DFT results

Within PET-OMat-S (machine-learned potential), hexagonal ZnSnN2 (P-6m2, hexagonal) (remark: doubtful: it includes the strain energy of another functional's geometry) is found to have a ΔE_f of 0.73 eV per atom.
Within PET-OMat-S (machine-learned potential), monoclinic PtPdNi2Si2Ge2 (Pm, monoclinic) is found to have a ΔE_f of -0.43 eV per atom.